Calculated properties

## rock-salt CaS in Fm-3m, +2.4% biaxial strain in the (111) plane
PET-OMat-S (machine-learned potential) results
energy difference ΔE with respect to the unstrained lattice: 8.700 meV per atom
average in-plane normal stress (+ tensile, − compressive): 2.419 GPa

## AlInSb2 in P3m1, No. 156, +3.6% shear strain between [11-20] and [0001]
PBEsol results
energy difference ΔE with respect to the unstrained lattice: 2.465 meV per atom
tangential stress: 0.687 GPa

## trigonal Te in P3221, No. 154, -0.8% uniaxial strain along [11-20]
PET-OMAD-S+D3(BJ) (machine-learned potential) results
remark: doubtful
energy difference ΔE with respect to the unstrained lattice: -0.009 meV per atom
uniaxial stress (tension positive): -0.008 GPa

## GaAlMg14 in Amm2, No. 38, +1.5% shear strain between [100] and [001]
PBEsol results
remark: doubtful
energy difference ΔE with respect to the unstrained lattice: 0.173 meV per atom

## orthorhombic tridymite (SiO2) in C2221, +2% biaxial strain in the (001) plane, other dimensions held
non-SCC DFTB (tight binding) results
energy difference ΔE with respect to the unstrained lattice: 2.663 meV per atom
average in-plane normal stress (+ tensile, − compressive): 1.555 GPa

## AgCdPO4 in Cmcm, No. 63, -1.5% biaxial strain in the (001) plane
PBE results
energy difference ΔE with respect to the unstrained lattice: 2.705 meV per atom
average in-plane normal stress (+ tensile, − compressive): -2.210 GPa

## CdZn3S2SeTe in Cm, No. 8, +0.5% biaxial strain in the (001) plane
PET-OMAD-S (machine-learned potential) results
energy difference ΔE with respect to the unstrained lattice: 0.332 meV per atom
average in-plane normal stress (+ tensile, − compressive): 0.472 GPa

## SnHfO4 in Cmmm, No. 65, +2.4% uniaxial strain along [001]
PET-MAD-S 1.6+D3(BJ) (machine-learned potential) results
energy difference ΔE with respect to the unstrained lattice: 7.177 meV per atom
uniaxial stress (tension positive): 7.836 GPa

## ZnK3H5 in I4/mcm, No. 140, +0.75% biaxial strain in the (001) plane
PET-MAD-S 1.6 (machine-learned potential) results
energy difference ΔE with respect to the unstrained lattice: 0.202 meV per atom
average in-plane normal stress (+ tensile, − compressive): 0.251 GPa

## ScCu2InO4 in C2/m, +3% uniaxial strain along [001]
PBEsol results
energy difference ΔE with respect to the unstrained lattice: 4.655 meV per atom
uniaxial stress (tension positive): 3.954 GPa

## Mo3WN4 in C2/m, No. 12, -2.4% biaxial strain in the (100) plane
r²SCAN results
energy difference ΔE with respect to the unstrained lattice: 25.85 meV per atom
average in-plane normal stress (+ tensile, − compressive): -16.78 GPa

## Nb2Hf3N5 in R-3m, No. 166, -0.5% uniaxial strain along [1-100]
PET-OMat-S (machine-learned potential) results
energy difference ΔE with respect to the unstrained lattice: 0.187 meV per atom
uniaxial stress (tension positive): -1.168 GPa

## Cu2Ni3Co2 in R3m, No. 160, -2% biaxial strain in the (0001) plane
MACE-MPA-0 (machine-learned potential) results
energy difference ΔE with respect to the unstrained lattice: 12.48 meV per atom
average in-plane normal stress (+ tensile, − compressive): -9.427 GPa

## hcp La, +1.6% biaxial strain in the (0001) plane
PET-OMat-S (machine-learned potential) results
energy difference ΔE with respect to the unstrained lattice: 2.001 meV per atom
average in-plane normal stress (+ tensile, − compressive): 0.505 GPa

## purple plague (AuAl2) in Fm-3m, +1.6% uniaxial strain along [001]
EAM (force field) results
energy difference ΔE with respect to the unstrained lattice: -0.667 meV per atom
uniaxial stress (tension positive): -0.677 GPa

## SnGe2Si3N8 in C2/m, No. 12, +1.2% uniaxial strain along [100]
LDA results
energy difference ΔE with respect to the unstrained lattice: 1.952 meV per atom
uniaxial stress (tension positive): 5.385 GPa

## Fe2CoNi in P4/mmm, +0.5% biaxial strain in the (001) plane
PET-OMat-S (machine-learned potential) results
energy difference ΔE with respect to the unstrained lattice: 0.321 meV per atom
average in-plane normal stress (+ tensile, − compressive): 0.887 GPa

## Ru2SrBaO6 in Amm2, No. 38, -0.5% biaxial strain in the (010) plane
SevenNet-l3i5 (machine-learned potential) results
energy difference ΔE with respect to the unstrained lattice: 0.582 meV per atom
average in-plane normal stress (+ tensile, − compressive): -1.437 GPa

## SnGe2SiO8 in Imm2, +1.5% biaxial strain in the (100) plane
rigid-ion Morse (force field) results
energy difference ΔE with respect to the unstrained lattice: 5.488 meV per atom
average in-plane normal stress (+ tensile, − compressive): 5.461 GPa

## brownmillerite In2Sr2O5 in Ima2, No. 46, +0.8% uniaxial strain along [100]
MACE-MPA-0 (machine-learned potential) results
energy difference ΔE with respect to the unstrained lattice: 0.285 meV per atom
uniaxial stress (tension positive): 0.711 GPa

## GeSi2N4 in P21/m, No. 11, -1% biaxial strain in the (001) plane
PET-OMAD-S (machine-learned potential) results
energy difference ΔE with respect to the unstrained lattice: 2.756 meV per atom
average in-plane normal stress (+ tensile, − compressive): -4.064 GPa

## SiGe in P3m1, No. 156, +1.5% biaxial strain in the (11-20) plane
MACE-MPA-0 (machine-learned potential) results
energy difference ΔE with respect to the unstrained lattice: 4.822 meV per atom
average in-plane normal stress (+ tensile, − compressive): 2.311 GPa

## RuPd2NiSi4 in Pm, -1.2% uniaxial strain along [100]
MACE-MPA-0 (machine-learned potential) results
energy difference ΔE with respect to the unstrained lattice: 1.296 meV per atom
uniaxial stress (tension positive): -2.522 GPa

## SiC in Pmm2, No. 25, +4.5% biaxial strain in the (100) plane, other dimensions held
SevenNet-0 (machine-learned potential) results
remark: doubtful: it relaxed to a cell whose proportions differ from the given one's by over 8%
energy difference ΔE with respect to the unstrained lattice: 42.65 meV per atom
average in-plane normal stress (+ tensile, − compressive): 13.51 GPa

## wurtzite GaAs in P63mc, +3.6% uniaxial strain along [0001]
PBEsol results
energy difference ΔE with respect to the unstrained lattice: 12.24 meV per atom
uniaxial stress (tension positive): 4.830 GPa

## AlGaNP in Pm, No. 6, +2.25% shear strain between [010] and [100]
PET-OMat-S (machine-learned potential) results
energy difference ΔE with respect to the unstrained lattice: 1.372 meV per atom
tangential stress: 1.191 GPa

## Ga2AsBi in P-4m2, No. 115, -1.5% biaxial strain in the (110) plane
SevenNet-0 (machine-learned potential) results
energy difference ΔE with respect to the unstrained lattice: 1.970 meV per atom
average in-plane normal stress (+ tensile, − compressive): -0.761 GPa

## KNbO3 in Pm-3m, +1% biaxial strain in the (001) plane
MACE-MPA-0 (machine-learned potential) results
energy difference ΔE with respect to the unstrained lattice: 3.044 meV per atom
average in-plane normal stress (+ tensile, − compressive): 3.572 GPa

## HgZnS2 in Cm, +1.5% uniaxial strain along [010]
Stillinger-Weber (force field) results
energy difference ΔE with respect to the unstrained lattice: 1.353 meV per atom
uniaxial stress (tension positive): 1.261 GPa

## ZnCdO2 in P3m1, No. 156, +2% biaxial strain in the (0001) plane
PET-OMat-S (machine-learned potential) results
energy difference ΔE with respect to the unstrained lattice: 5.072 meV per atom
average in-plane normal stress (+ tensile, − compressive): 2.691 GPa

## Hg4Te3Se in P-43m, +0.8% uniaxial strain along [110]
Stillinger-Weber (force field) results
energy difference ΔE with respect to the unstrained lattice: 0.275 meV per atom
uniaxial stress (tension positive): 0.324 GPa

## Al3P2As in P3m1, No. 156, -1.5% uniaxial strain along [1-100]
PBE results
energy difference ΔE with respect to the unstrained lattice: 1.802 meV per atom
uniaxial stress (tension positive): -1.765 GPa